Calculated properties

Task: estimate the r2SCAN+rVV10 result for PtAgBi2 (P-3m1).
Answer: B_0 86 GPa